At the PBEsol level, IrMo [#187] shows a D(E) averaged from about 0.4 eV below to about 0.4 eV above E_F of 0.747 states/eV per atom.
According to PBE, the point defect Zn_Ga in A15 GaMo3 (dopant: Zn, 25%) has a D(E) averaged from about 0.4 eV below to about 0.4 eV above E_F of 0.465 states/eV per atom.
According to PBE, the point defect Al_Ge in Ge2LaPd2 [#69] (doped with 10% aluminum, biaxially strained by +1.6% in the ordered crystal's own (110) plane) has a D(E) averaged from about 0.4 eV below to about 0.4 eV above E_F of 0.634 states/eV per atom.
At the PBEsol level, the (11-20) surface of FeSe [P63/mmc] (3.7 Å film) shows a D(E) averaged from about 0.4 eV below to about 0.4 eV above E_F of 1.253 states/eV per atom, a spin polarization near the Fermi level of -41.96 % and a largest on-site spin moment of 0.982 μB.
According to r2SCAN+rVV10, the point defect As_P (next to 2 Mo and 4 Ta) in MoP4Ta2W [#8] (dopant: As, 8.33%) has a D(E) averaged from about 0.4 eV below to about 0.4 eV above E_F of 0.398 states/eV per atom.
According to LDA, Bi3SbV6 [#160] has a D(E) averaged from about 0.4 eV below to about 0.4 eV above E_F of 0.908 states/eV per atom and an enthalpy of mixing ΔH_mix from the R-3m end members V3Sb2 and V3Bi2 of 15.11 meV atom⁻¹.
At the r2SCAN+SOC level, a neutral Al vacancy in ThAl4C4 [I4/m] (27-atom cell) shows a D(E) averaged from about 0.4 eV below to about 0.4 eV above E_F of 0.386 states/eV per atom.
At the PBE level, P substituting for C (site 1 of 6) in NbSiC2 [P3m1] (1 in 18) (remark: doubtful: the average over energy may be far from the value at the Fermi level itself, and can even change the other way) shows a D(E) averaged from about 0.4 eV below to about 0.4 eV above E_F of 0.328 states/eV per atom.
According to r2SCAN+rVV10, the point defect Sb_Mo in MoTaTe4 [#187] (substituted fraction x = 1/4) (remark: doubtful: the cells may differ in a second way, such as a distortion that only some of them made, so their differences needn't come from the stated change) has a D(E) averaged from about 0.4 eV below to about 0.4 eV above E_F of 0.574 states/eV per atom.
According to rVV10, Br4CrCu [#10] has a D(E) averaged from about 0.4 eV below to about 0.4 eV above E_F of 0.621 states/eV per atom, a spin polarization near the Fermi level of 58.60 % and a largest on-site spin moment of 2.870 μB.
At the PBE level, the point defect V_W^0 in Si2TiW [#25] (32-site supercell) shows a D(E) averaged from about 0.4 eV below to about 0.4 eV above E_F of 0.511 states/eV per atom.
According to PBE, AsIn3Sb2 [#164] has a D(E) averaged from about 0.4 eV below to about 0.4 eV above E_F of 0.484 states/eV per atom.